Crystal	Symmetry	Case	Method	Remark	Result
Cu atom dissolved interstitially in amorphous Si₄O₅N₂	-	averaged over the lowest-energy site in each cell	PBEsol on r²SCAN geometries	not checked against measurements; a learned potential made the glass; inside a band	transition level above valence band (+2/+1) -0.64 eV
TiN	Fm-3m	free-standing 2.33 nm thick (100) film, 11 atomic layers, 300 K, current along [011]	RPBE on rescaled r²SCAN geometries	not checked against measurements	ballistic conductance per width 36.1 G₀/nm; ballistic conductance per cross-sectional area 1.19 ×10¹⁵ S/m²; ratio to the bulk's ballistic conductance per area 0.967; ratio to the bulk's conductivity (at the same constant relaxation time) 0.931
clean Al(111) surface	-	surface Al atom (bonded to 11 Al, and to Mo of the adsorbate; 2.3 Å below the adsorbate-free surface's top heavy atom; one of 2 alike) beside the adsorbed product of the step MoO2Cl* → MoO2* + Cl* (earlier: MoO2Cl2 dissociates at its bond to Cl), coverage 0.91 × 10¹⁴ cm⁻²	PBEsol ΔSCF on r²SCAN+rVV10 geometries	its lab check passed, but had no case like this; the product may have lower forms	core-level Al 2p3/2 binding energy (from the Fermi level, calibrated to one measured line) 72.50 eV; core-level Al 2p3/2 binding-energy shift (relative to the substrate's own line) -0.14 eV
gas-phase dissociative electron attachment e⁻ + SiCl2(py) → SiCl(py)⁻ + Cl	-	py: pyridine	r²SCAN-D4//ωB97X-D3(BJ)	not checked against measurements	thermochemical threshold energy at 0 K 2.94 eV
the gas-phase ligand exchange Mo(CH2CHCH2)Cp(CO)2 + AlCl3 → MoCpCl(CO)2 + Al(CH2CHCH2)Cl2	-	-	ωB97X-D3(BJ)	-	transition-state entropy at 298 K and 1 bar (relative to the separated reactants, singlet path, step 1 of 2) -186.0 J/(mol K); zero-point contribution to the transition-state enthalpy (relative to the separated reactants, singlet path, step 1 of 2) 1.9 kJ/mol
substitutional N at the O site in a-InGaZnO with In:Ga:Zn = 3:2:1	-	O site originally coordinated by Ga (1.82 Å), Zn (1.88 Å) and In (2.14 Å)	DD-PBE0	a learned potential made the glass; not checked against measurements, and a related check on crystals missed; a single hole may be bound too weakly; one site in one model	effective correlation energy U -0.09 eV
Mo(O)H₂⁻(g) → MoH₂(g) + O⁻(g)	-	-	ωB97M-V//ωB97X-D3(BJ)	not checked against measurements; a ground state's spin is unsure	dissociation energy at 0 K 6.28 eV
dissociation of adsorbed NH₂ into adsorbed NH and an adsorbed H atom on Ni-terminated δ-Ni₂Si(100) (axes b < a < c)	-	-	RPBE//rev-vdW-DF2	-	activation barrier from the adsorbed reactant 1.65 eV
amorphous Si₃N₄ with 4.3 NH₂ and 4.3 NH per 100 Å² of surface	-	reaction N-H* + SiH3(NSi2H6) → N-SiH2(NSi2H6)* + H2, at a gas pressure of 10 Pa, in a 1.16 nm² simulation cell	transition-state theory on HSE06-D3(BJ)//r²SCAN+rVV10	r2SCAN+rVV10 missed its lab check on sticking probabilities; a lower path may exist; an unconfirmed saddle; its edge-sharing tetrahedra may be unusually reactive; one patch of a glass that a learned potential made; the slab has a lower form; with estimated vibrations	log10 of the net rate per site in s⁻¹, ignoring competing reactions (150 °C) -2.6; log10 of the net rate per site in s⁻¹, ignoring competing reactions (250 °C) -2.3; log10 of the net rate per site in s⁻¹, ignoring competing reactions (350 °C) -2.2; log10 of the net rate per site in s⁻¹, ignoring competing reactions (450 °C) -2.0
the reactant complex of the gas-phase ligand exchange NbF5 + AlH(CH3)2 → NbHF4 + Al(CH3)2F	-	singlet	ωB97X-D3(BJ)	-	entropy at 298 K and 1 bar relative to the separated reactants -177.2 J/(mol K); Nb-C distance (additional bond between the two reactants) 2.34 Å; Nb-C Mayer bond order (additional bond between the two reactants) 0.74; total Hirshfeld charge on the first reactant's atoms -0.05 e
reaction MoO₂Cl₂* + H* → MoO₂Cl* + HCl* on Si-terminated Mo₅Si₃(110)	-	-	r²SCAN+rVV10//rev-vdW-DF2	the same calculation in rev-vdW-DF2 missed its lab check	activation barrier from the separately adsorbed reactants 1.63 eV
the gas-phase dissociation TaH2⁻ → TaH⁻ + H	-	-	ωB97M-V//ωB97X-D3(BJ)	not checked against measurements; a ground state's spin is unsure	dissociation energy at 0 K 2.94 eV